Simulation summary

At the rev-vdW-DF2//r2SCAN+rVV10 level, C2H4 adsorbed on amorphous SiO2 functionalized with Si-CH3 groups at 4.1 per nm² (coverage 0.69 per nm², reacted: C3H7 (with CH3 from the surface, on Si)) (remark: not checked against measurements; one small patch, and a learned potential made the glass; other products may be lower) shows an adsorption energy of the reacted state relative to the gas-phase molecule (negative if exothermic) of -1.13 eV.